| Crystal | Space group | Case | Theory | Remark | Result | lab value |
|---|---|---|---|---|---|---|
| CoGeMoSe₆ | P1, no. 1 | - | r2SCAN+rVV10 | - | volume 23.0 Å³/atom | - |
| BeAl₂GeO₆ | Pna2₁, no. 33 | NM calculation | DFT-HSE06 | - | volume 8.5 Å³/atom | - |
| digallium monoxide | P2₁/c, no. 14 | - | DFT-r2SCAN | - | formation enthalpy -1.13 eV/atom | Ga2O (phase not stated): formation enthalpy -347.5 kJ/mol (298 K) |
| ZrNiP2 | P4/nmm | - | the RPA on the bulk modulus (on r2SCAN's orbitals) | - | bulk modulus K calculated within the RPA 164 GPa | - |
| MnOsIrSn | F4̄3m, no. 216 | - | DFT-r2SCAN | - | net magnetic moment μ 0.00 μB per atom | - |
| Au₃Ga₄Al₂ | P3̄m1, no. 164 | - | DFT-r2SCAN | - | crystal density 9.27 g cm⁻³; signed distance to the hull of all other phases (positive above) 11 meV/atom; cohesion energy 3.49 eV/atom; N(E_F) 0.28 per eV per atom | - |
| MgPdCu | Ama2, no. 40 | - | DFT-r2SCAN | - | crystal density 7.52 g cm⁻³; signed distance to the hull of all other phases (positive above) 19 meV/atom; cohesion energy 3.69 eV/atom; N(E_F) 0.28 per eV per atom | - |
| Ni₂SbTe₆ | C2/m, no. 12 | NM calculation | r2SCAN+rVV10 | - | formation enthalpy -0.15 eV/atom | - |
| SrCdInSb₂ (0001) | R3̄m, no. 166 | - | r2SCAN+rVV10 | - | specific surface energy 0.54 J/m2 | - |
| Pb₉TiO₁₁ (212) | P4, no. 75 | - | r2SCAN+rVV10 | - | specific surface energy 0.46 J/m2 | - |
| Cs2Se | Pnma | - | diffusion Monte Carlo on cohesion (with LDA's fixed nodes) | - | diffusion Monte Carlo cohesive energy 2.72 eV/atom | Cs2Se (phase not stated): cohesive energy 2.85 eV per atom (heats of formation) |
| Y₉C | P2₁/m, no. 11 | - | DFT-r2SCAN | the magnetic order is undecided | largest atomic magnetic moment 0.40 μB; net magnetization 0.11 T; abs(P(E_F)) 13 %; FM stabilisation energy against the most favourable competing order 0.0 meV per magnetic atom | - |
| KNbO₂ | P6₃/mmc, no. 194 | - | G₀W₀@r2SCAN, before the exciton | - | calculated QP gap E_g (G₀W₀, no e–h interaction) 1.97 eV | - |
| Ba₂CoO₄ | P2₁/c, no. 14 | - | DFT-r2SCAN | - | formation enthalpy -2.29 eV/atom | - |
| ZrTiVMn₃ (0001) | P3̄m1, no. 164 | - | DFT-r2SCAN | - | work function φ 3.26 eV | - |
| MgMn2Te3 | I4/mmm | - | r2SCAN+rVV10 | - | crystal density 5.11 g cm⁻³; signed distance to the hull of all other phases (positive above) 123 meV/atom; cohesion energy 3.31 eV/atom | - |
| Mg₂Si₂As₃P | C2, no. 5 | - | DFT-r2SCAN | - | volume 22.7 Å³/atom | - |
| CaLaThB₃N₆ | P1̄, no. 2 | - | r2SCAN+rVV10 | - | net magnetic moment μ 0.00 μB per atom | - |
| Sc2Mn3Co | P63/mmc | (10-10) surface, no spin | DFT-PBEsol | - | specific surface energy 2.37 J/m2 | - |
| LiCuV₂O₆ | P1̄, no. 2 | - | r2SCAN+U | - | volume 11.3 Å³/atom | - |
| FeTiSnO6 | P21 | - | r2SCAN+U+rVV10 | - | formation enthalpy -2.16 eV/atom | - |
| PtTiSF6 | P21 | - | r2SCAN+U+rVV10 | - | net magnetic moment μ 0.00 μB per atom | - |
| LiLuScTaO₆ | Pc, no. 7 | - | an optimally tuned hybrid with spin-orbit coupling | - | calculated E_g 6.52 eV | - |
| Te₂Se₂O₃ | P2₁2₁2₁, no. 19 | - | r2SCAN+rVV10 | - | net magnetic moment μ 0.00 μB per atom | - |
| ZrFeSi | Pnma, no. 62 | NM calculation | DFT-r2SCAN | - | volume 14.7 Å³/atom | - |
| NiIn2GeO6 | P-3c1 | - | r2SCAN+U | - | calculated E_g 2.41 eV | - |
| BiSc₂AlTe₅ | Pm, no. 6 | - | r2SCAN+rVV10 | - | formation enthalpy -0.95 eV/atom | - |
| Nb6InBi | Pm-3 | - | r2SCAN+rVV10 | - | largest atomic magnetic moment 0.07 μB; net magnetization 0.06 T; abs(P(E_F)) 11 % | - |
| MnWN₂ | R3m, no. 160 | - | DFT-r2SCAN | - | net magnetic moment μ 0.00 μB per atom | - |
| Cu2SiO3 | P1 | - | DFT-r2SCAN | - | formation enthalpy -1.72 eV/atom | - |
| W₃Ge₂ | P6₃/mmc, no. 194 | - | DFT-r2SCAN | - | formation enthalpy 0.30 eV/atom | - |
| PrBi₂O₄Cl | P4/mmm, no. 123 | - | r2SCAN+rVV10 | - | formation enthalpy -2.21 eV/atom | - |